Simulation summary

An In atom (neighbours O at 2.05, 2.07, 2.10, 2.18 and 2.28 Å; nearest metal Zn at 3.00 Å; 3.04 Å from the defect) at interstitial H (charge 0; as H on metal; nearest metals Zn at 1.7 Å, In at 2.6 Å, In at 2.8 Å, In at 3.0 Å and Ga at 3.2 Å) in low-density amorphous InGaZnO4 (4.75 g/cm³) was studied in LAK on r2SCAN geometries (remark: a learned potential made the glass; the structure isn't a minimum in HSE06; the isotropic part lacks core polarization; this form is never the stable one in HSE06), where its isotropic ¹¹⁵In hyperfine coupling equals -24.4 MHz, its principal ¹¹⁵In hyperfine value (smallest in size) equals -23.2 MHz, its principal ¹¹⁵In hyperfine value (middle in size) equals -23.9 MHz and its principal ¹¹⁵In hyperfine value (largest in size) equals -26.0 MHz.